## loss of one H atom from adsorbed SiH(CH3)3 to the Ir(111) surface, leaving Si(CH3)3* and H*, at a chlorine precoverage of 7.8 atoms per nm², lateral cell area: 1.03 nm²
harmonic transition-state theory on RPBE//rev-vdW-DF2 results
remark: the search may have missed a lower arrangement of the layer; any barrier to entering the layer is left out; may be too fast, as any rise to the separated fragments isn't counted
log10 of the reaction probability per collision from the gas (300 °C, if the layer doesn't block it): -21.3